DFT results

* Mn4O9P2 in P2_1/c: r2SCAN+U elastic shear modulus 37 GPa, Young modulus 100 GPa
* Rb5Cs2O2Br3 in I4/mmm: DFT (r2SCAN) elastic shear modulus 6 GPa, Young modulus 15 GPa
* FeLi3Si2O7 in P2_1: DFT (r2SCAN) elastic shear modulus 39 GPa, Young modulus 95 GPa
* Be2TeS in I-42d: r2SCAN+rVV10 elastic shear modulus 55 GPa, Young modulus 133 GPa